(0001)-oriented CrN3Sr3 surface (P6_3/m), 13.1 Å thick film | r²SCAN (remark: doubtful: it includes the strain energy of another functional's geometry) | surface energy γ: 0.74 J/m²
HfTi2VO8 (Cmm2), Bi substituting for Ti (site 2 of 2), 1 in 4 | GGA-PBEsol | DOS within ~0.4 eV of EF: 0.189 states/eV per atom | spin polarization ratio near the Fermi energy: 66.82 % | net spin magnetisation per cell: 1 Bohr magnetons | maximum site-projected spin moment: 0.422 Bohr magnetons